Simulation summary

r²SCAN run on AcMnOsGe₂ (I4̄m2) finished: calculated E_gap with SO coupling = 0.00 eV
r2SCAN+rVV10 run on K₂CdCl₃F (Immm) finished: 3p orbital population per K atom (occupied states) = 6.0, centre of gravity of the occupied K 3p states with respect to the top of the valence band = -11.39 eV, 4d orbital population per Cd atom (occupied states) = 10, centre of gravity of the occupied Cd 4d states with respect to the top of the valence band = -6.07 eV, 3p orbital population per Cl atom (occupied states) = 5.7, centre of gravity of the occupied Cl 3p states with respect to the top of the valence band = -1.08 eV
r²SCAN run on Zr4Ga3 (P6/mmm) finished: mean ε2 over 800–2500 nm (interband only, no Drude term) = 39
r²SCAN run on LaPdPt₂Ga₂ (Cmmm) finished: ε′(633 nm) = -2.7, ε″(633 nm) = 13
r²SCAN run on Ca₈AsP₅ (I4̄) finished: reflectivity at 450 nm = 32 %, reflectivity at 550 nm = 20 %, reflectivity at 633 nm = 14 %, reflectivity at 650 nm = 13 %
r2SCAN+rVV10 run on Na₃Ce₃SnS₈ (R3̄m) finished: 3p orbital population per S atom (occupied states) = 4.7, mean energy of the filled sulfur 3p states measured from the Fermi level = -2.89 eV
r²SCAN run on Ca₂Pd₂Cu₄P₅ (I4/mmm) finished: λ at the reflectance dip = 720 nm, dip reflectivity R_dip = 31 %
r2SCAN+rVV10 run on C6H8N2S4 (P21/c) finished: 2p orbital population per C atom (occupied states) = 2.7, centre of gravity of the occupied C 2p states with respect to the top of the valence band = -5.74 eV, 1s orbital population per H atom (occupied states) = 0.7, centre of gravity of the occupied H 1s states with respect to the top of the valence band = -6.15 eV, 2p orbital population per N atom (occupied states) = 3.4, centre of gravity of the occupied N 2p states with respect to the top of the valence band = -4.21 eV